Computed values

* Cr at the Σ13 (31-40)[0001] symmetric tilt grain boundary in hcp Ru, substituting for Ru 0.7 Å from the boundary plane, one solute atom per 0.83 nm²: r2SCAN (remark: this method missed its lab check) ΔE_seg (bulk Ru substitutional reference, negative = exothermic segregation) -0.25 eV